compound & space group & system & functional & result \\
\hline
Cs3AuCl2 & I4/mmm & - & r2SCAN & density 4.142 g/cm³; mean distance to the nearest neighbour 3.507 Å; lattice constant a 5.013 Å; lattice constant c 21.27 Å; mean distance from the Cl site to its 6 nearest neighbours 3.535 Å \\
intermetallic CaYIr$_4$ & No. 216 & +3% biaxial strain parallel to (001), zero out-of-plane strain & PET-OMat-S (machine-learned potential) & lowest optical phonon at the zone centre (negative if imaginary) 39.01 cm⁻¹ \\